tetragonal SrAuP (I41md, No. 109); MACE-MPA-0 (machine-learned potential); bulk modulus K: 62 GPa
tetragonal Sr3Al2O6 (I4/mmm, No. 139); rigid-ion Morse (force field); bulk modulus K: 120 GPa
tetragonal MnNb5Ge2 (P-4m2, No. 115); r2SCAN meta-GGA (remark: doubtful: a missing or small moment may come from starting with too little spin, or none); bulk modulus K: 191 GPa
hexagonal Rb2KAs (P63/mmc, No. 194); DFT (PBEsol); bulk modulus K: 13 GPa